## β-Si3N4(0001) with 6.0 NH2 and 6.0 NH per nm², then modified (added HF: 1.3 per nm²), recoil ejection of HF from the surface, kick along the outward normal to the group HF as a whole, which has no covalent bonds to the surface and whose F lies 0.94 Å below the highest atom, 1.50 nm² cell at 0 K, one trajectory after a recoil of 1.511 eV
r2SCAN molecular dynamics results
remark: may be off, as the trajectory didn't conserve energy well
normal translational energy of HF at t = 139.16 fs: 0.36 eV
normal translational energy of HF at t = 165.68 fs: 0.33 eV